DFT results

- Si₄O₅N₂ on Si(001), Si dangling bond (backed by three Si, a model of the Pb1 centre) with added SH near the interface, z = 1.1 Å into Si, with z = 0 at interface 2: HSE06 hybrid DFT (remark: one site in one model; the site was built around H, so may be tight; a lower structure may be missing; not checked against measurements) passivation reaction energy (negative if exothermic) exchanging atoms with orthorhombic S8 and H2 molecules (Fermi level at mid-gap of Si) -0.08 eV, H₂S passivation energy E_pass with 1/2 H₂ evolved (E_F = E_v + E_g/2 of Si, exothermic if negative) 0.35 eV
- an O vacancy with added SH near the interface of amorphous Al2O3 on amorphous InGaZnO4, 0.6 Å into the amorphous Al2O3 from interface 1: r2SCAN meta-GGA (remark: one site in one model; a lower structure may be missing; the passivant doesn't stay bonded at the defect; not checked against measurements) passivation reaction energy (negative if exothermic) exchanging atoms with orthorhombic S8 and H2 molecules (Fermi level at mid-gap of amorphous InGaZnO4) 1.10 eV, passivation reaction energy with H₂S as source and 1/2 H₂ as by-product, E_F at mid-gap of amorphous InGaZnO₄ (negative if exothermic) 1.38 eV
- Si dangling bond (backed by three C) with added SH near the interface of SiO2 on the polar faces of 4H-SiC, 0.8 Å deep in 4H-SiC, interface 1, Si-face (0001) 4H-SiC/SiO₂: r2SCAN meta-GGA (remark: one site in one model; the site was built around H, so may be tight; a lower structure may be missing; the passivant also bonds to other atoms; not checked against measurements) passivation reaction energy (negative if exothermic) exchanging atoms with orthorhombic S8 and H2 molecules (Fermi level at mid-gap of 4H-SiC) -0.37 eV, passivation reaction energy (negative if exothermic) from H2S, releasing 1/2 H2 (Fermi level at mid-gap of 4H-SiC) -0.09 eV
- Si dangling bond (backed by three Si) with added SH near the interface of HfO2 on Si(001), at a depth of 0.6 Å in Si, measured from interface 1 between its upper (001) face and HfO₂: HSE06 hybrid DFT (remark: one site in one model; the site was built around H, so may be tight; a lower structure may be missing; not checked against measurements) passivation reaction energy (negative if exothermic) exchanging atoms with orthorhombic S8 and H2 molecules (Fermi level at mid-gap of Si) -0.78 eV, H₂S passivation energy E_pass with 1/2 H₂ evolved (E_F = E_v + E_g/2 of Si, exothermic if negative) -0.36 eV
- Si dangling bond (backed by two Ge and one O) with added SH near the interface of HfO2/SiO2 on Si0.75Ge0.25(001) strained to Si, lower Si₀.₇₅Ge₀.₂₅ (001) face against SiO₂, interface 4, 0.4 Å into Si₀.₇₅Ge₀.₂₅: HISS (remark: one site in one model; the site was built around H, so may be tight; a lower structure may be missing; not checked against measurements) passivation reaction energy (negative if exothermic) exchanging atoms with orthorhombic S8 and H2 molecules (Fermi level at mid-gap of Si0.75Ge0.25) -2.28 eV, passivation reaction energy (negative if exothermic) from H2S, releasing 1/2 H2 (Fermi level at mid-gap of Si0.75Ge0.25) -1.78 eV
- SiO2 on Si(001), Si dangling bond (backed by three Si, a model of the Pb1 centre) with added SH near the interface, 0.7 Å into the Si from interface 2: HISS (remark: one site in one model; the site was built around H, so may be tight; a lower structure may be missing; not checked against measurements) passivation reaction energy (negative if exothermic) exchanging atoms with orthorhombic S8 and H2 molecules (Fermi level at mid-gap of Si) -1.52 eV, H₂S passivation energy E_pass with 1/2 H₂ evolved (E_F = E_v + E_g/2 of Si, exothermic if negative) -1.03 eV